Simulation summary

crystal; system; method; remark; binding energy to a neighbouring Cu vacancy (positive if they attract) [eV]
substitutional Li on the Cu site in amorphous Cu50Ta50; site average; PBEsol on r²SCAN geometries; "not checked against measurements; a learned potential made the glass; only 2 sites gave a value; sites were chosen for an easy hop of the host's atom"; -0.01
substitutional Na on the Cu site in amorphous Cu50Zr50; site average; PBEsol on r²SCAN geometries; "not checked against measurements; a learned potential made the glass; some hops differ from the host atom's; only 1 site gave a value; sites were chosen for an easy hop of the host's atom"; 0.24